Computed values

With r2SCAN, we obtain for a neutral La vacancy in La2RuAgN (P4/mmm) (La-rich) a formation energy of the unrelaxed defect of 3.50 eV and a net magnetic moment change Δμ of 0.0 Bohr magnetons.
With r2SCAN, we obtain for a neutral germanium vacancy defect (Vac_Ge) in zinc-blende GeSi (F-43m, No. 216) (under germanium-rich conditions) (remark: ends as Si on Ge's site beside a vacancy of Si) a formation energy of the unrelaxed defect of 4.25 eV and a net magnetic moment change Δμ of 0.0 Bohr magnetons.
Calculations on a neutral germanium vacancy defect (Vac_Ge) in B20 RuGe (under germanium-rich conditions) with r2SCAN (remark: ends as Ru on Ge's site beside a vacancy of Ru) yield a formation energy of the unrelaxed defect of 2.85 eV and a net magnetic moment change Δμ of 2 Bohr magnetons.
Calculations on a neutral Se vacancy in Si2SeS3 (Cm) (Se-rich) with r²SCAN+rVV10 yield a formation energy of the unrelaxed defect of 3.22 eV and a net magnetic moment change Δμ of 0.0 Bohr magnetons.
Calculations on a neutral calcium vacancy defect (Vac_Ca) in SrCaSn2O6 (Pmn21, No. 31) (under calcium-rich conditions) with r2SCAN yield a formation energy of the unrelaxed defect of 11.23 eV and a net magnetic moment change Δμ of 2 Bohr magnetons.
Calculations on a neutral manganese vacancy defect (Vac_Mn) in C4H20MnN4Te2 (C2/c, No. 15) (under manganese-rich conditions) with r²SCAN+rVV10 yield a formation energy of the unrelaxed defect of 4.77 eV and a net magnetic moment change Δμ of 3 Bohr magnetons.
Calculations on a neutral Ti vacancy in Ti7TaN8 (Fm-3m) (site 24d at 0 0.25 0.25, Ti-rich) with r2SCAN yield a formation energy of the unrelaxed defect of 3.34 eV and a net magnetic moment change Δμ of 0.0 Bohr magnetons.
Calculations on a neutral sulfur vacancy defect (Vac_S) in FeTi4S8 (C2/m, No. 12) (4i, frac. coords. 0.46 0 0.67, μ_S at the S-rich limit) with r2SCAN yield a formation energy of the unrelaxed defect of 3.51 eV and a net magnetic moment change Δμ of -2.3 Bohr magnetons.